Computed values

Cu, (001) facet, t_film = 3.6 Å | PBE | work function 4.8 eV [observed: work function = 4.59 eV (fcc, single crystal, (001) face)]
Cl5KSn2 (Fmmm), neutral lithium in an interstitial position, periodic cell with 32 atoms | PBE (remark: doubtful) | net μ_spin per cell 1 μ_B
γ-MoC (P-6m2), (11-20) surface, 5.8 Å film | PBE (remark: doubtful: it includes the strain energy of another functional's geometry) | γ_surf 3.4 J m⁻²
Al3N4Y (P3m1), (11-20) facet, t_film = 6.5 Å | PBEsol | electron affinity χ 2.2 eV